Calculated properties

compound & symmetry & method & result & observed \\
\hline
triclinic YAgTa$_2$Te$_6$ & P$\bar{1}$ & r2SCAN+rVV10 & density ρ 7.71 g cm⁻³; signed distance to the hull of all other phases (positive above) 39 meV atom⁻¹; cohesive energy 4.57 eV per atom; density of states at the Fermi energy 0.28 per eV per atom & - \\
rhombohedral FeAlW$_2$O$_6$F$_6$ & R3 & r2SCAN+U+rVV10 & shear elastic modulus 57.7 GPa; elastic modulus 118 GPa & - \\
cubic CuAl$_2$S$_4$ & Fd$\bar{3}$m & r2SCAN & computed VBM–CBM gap 0.0 eV & - \\
trigonal V$_8$BC$_{13}$H$_{13}$Se$_{16}$ & P3 & r2SCAN & average volume per atom 14 Å3/atom & - \\
NaBaB11C & Imm2 & r2SCAN+rVV10 & shear elastic modulus 122 GPa; elastic modulus 290 GPa & - \\
rhombohedral Ba$_4$LaNi$_3$O$_{12}$ & R$\bar{3}$m & r2SCAN & density ρ 6.26 g cm⁻³; signed distance to the hull of all other phases (positive above) 56 meV atom⁻¹; cohesive energy 5.18 eV per atom; density of states at the Fermi energy 0.63 per eV per atom & - \\
orthorhombic ScInSb$_2$ & C222$_1$ & r2SCAN+rVV10 & density ρ 6.66 g cm⁻³; signed distance to the hull of all other phases (positive above) 181 meV atom⁻¹; cohesive energy 3.60 eV per atom; density of states at the Fermi energy 0.30 per eV per atom & - \\
monoclinic Mn$_3$W$_2$O$_8$ & C2/c & r2SCAN+U & bulk elastic modulus 115 GPa & - \\
Ti2CoPd5 & I4/mmm & r2SCAN & formation energy from the elements -0.5 eV per atom & - \\
(01$\bar{1}$1) trigonal Nb$_7$S$_8$ surface & P3m1 & r2SCAN & surface energy γ 1.0 J m⁻² & - \\
orthorhombic MnFe$_2$O$_4$ & Cmcm & r2SCAN+U & maximum local moment m$_{max}$ 4.13 μ_B; μ$_{0M}$ 0.00 T; FM stabilisation energy against the most favourable competing order -140 meV per magnetic atom & MnFe2O4 (Fd-3m): saturation magnetisation 0.515 T (298 K); MnFe2O4 (spinel, Fd-3m): ordered moment 4.6 μB (for Mn, 4.2 K, tetrahedral A site, neutron diffraction) \\
(11$\bar{2}$0) trigonal ZrSn$_2$O$_6$ surface & P$\bar{3}$1m & r2SCAN & surface energy γ 1.4 J m⁻² & - \\